First-principles data

1. amorphous SiO2 surface model (OH coverage = 4.1 nm⁻²), band of the O-H stretch of weakly hydrogen-bonded OH bonded to Si (3 modes per cell) at the reacting site after the step O-H* + HfCl4 → O-HfCl3* + HCl, simulation cell of 1.5 nm²: rev-vdW-DF2 (remark: one small patch, and a learned potential made the glass; the product may have lower forms) average interatomic distance in the bonds that stretch 0.976 Å
2. dimerized Si(100) slab (2×1 reconstruction, one terminal H per dimer atom), band of the symmetric Al-C stretch of CH3 bonded to Al (mixed with the rock of CH3 bonded to Al; one mode per cell) at the reacting site after the step Si-H* + AlMe3 → Si-AlMe2* + CH4, simulation cell of 1.2 nm²: PBEsol (remark: the product may have lower forms) average interatomic distance in the bonds that stretch 1.955 Å
3. β-Si3N4(0001) with 6.0 NH2 and 6.0 NH per nm², band of the antisymmetric N-H stretch of hydrogen-bonded NH2 bonded to two Si (one mode per cell) at the reacting site after the step N-MoCl4* + NH3 → N-MoCl3(NH2)* + HCl (earlier: MoCl5 binds at N-H and loses Cl as HCl; one surface proton had also moved), 1.5 nm² cell: PBEsol (remark: the product may have lower forms) average interatomic distance in the bonds that stretch 1.078 Å
4. otherwise H-covered Ge(110), band of the Si-H stretch of SiH3 bonded to Si (2 modes per cell) at the reacting site after the step Si2H6(g) → Si2H5* + H* (at two bonded surface atoms (bare Ge and bare Ge)), 1.4 nm² cell: rev-vdW-DF2 (remark: the product may have lower forms) average interatomic distance in the bonds that stretch 1.497 Å
5. amorphous Si2N2O surface terminated with 1.7 NH2, 3.4 OH and 3.4 NH groups per nm², band of the N-H stretch of hydrogen-bonded NH bonded to two Si (mixed with the O-H stretch of hydrogen-bonded OH bonded to Si; the higher in wavenumber of 2 such; one mode per cell), simulation cell of 1.2 nm²: r2SCAN+rVV10 (remark: one small patch, and a learned potential made the glass) average interatomic distance in the bonds that stretch 1.009 Å, Cartesian IFC between the bonded atoms in the bond direction 42.1 eV/Å², contribution of the assigned motion to the band 64 %, H-bond length d(H···O) 2.03 Å
6. hydroxylated monoclinic HfO2(-111), with 2.3 terminal OH and 2.3 bridging OH per nm², band of the O-H stretch of OH bonded to two Hf (one mode per cell) at the reacting site after the step O-H* + HfCl4 → O-HfCl3* + HCl, 1.3 nm² cell: r2SCAN+rVV10 (remark: the product may have lower forms) average interatomic distance in the bonds that stretch 0.962 Å, Cartesian IFC between the bonded atoms in the bond direction 48.8 eV/Å²
7. bare Ru(0001), band of the Ru-S stretch of S bonded to C and three Ru (mixed with the skeletal bend at Ru bonded to 9 Ru and S; skeletal bend at S bonded to C and three Ru; the higher in wavenumber of 2 such; one mode per cell) at the reacting site after the step EtSH → SEt* + H* (EtSH dissociates at a bond to H), 1.0 nm² cell: PBEsol (remark: the product may have lower forms) average interatomic distance in the bonds that stretch 2.282 Å
8. amorphous Al2O3 surface model (OH coverage = 7.2 nm⁻²), band of the O-H stretch of hydrogen-bonded OH bonded to three Al (one mode per cell), simulation cell of 1.1 nm²: rev-vdW-DF2 (remark: one small patch, and a learned potential made the glass) average interatomic distance in the bonds that stretch 1.068 Å